According to r2SCAN, F_i at the (110) twin boundary in MnP-type NiSi (most stable interstitial site that displaces no host atom, one solute atom per 0.68 nm²) (remark: not checked against measurements) has a solute segregation energy from a bulk interstitial position in NiSi (negative for binding) of -0.74 eV.